MACE-MPA-0 (machine-learned potential) gives the (111) surface of cubic Ag2O in Pn-3m (11.1 Å film) a surface energy per unit area of 0.50 J m-2.
r2SCAN+D3(BJ) gives S substituting for Te in HfZrSe2Te2 in P2/m (1 in 8) a ΔE_sub of -1.28 eV.
LDA gives the Cu_Pd⁰ defect in orthorhombic Cu7Pd in Pmmm, orthorhombic (supercell of 32 atoms) a density of states within about 0.4 eV of the Fermi energy of 0.290 states/eV per atom.
r2SCAN gives the C_N defect (site 1 of 2) in phenacite-type Ge3N4 (on 1 of 24 sublattice sites) a net μ_spin per cell of 1 μB and a maximum local spin moment of 0.466 μB.